Formula, Symmetry, Method, Calculated E_onset − E_g [eV], Direct absorption onset at α = 10 μm⁻¹ [eV], Absorption coefficient at 589 nm from direct transitions [per μm], Theoretical maximum power conversion efficiency of a 0.5 μm thick solar cell from direct absorption [%]
Ag1 O2 Pd1, I4₁22, r²SCAN shifted to the HSE06 gap, 0.15, 1.55, 30, 28.4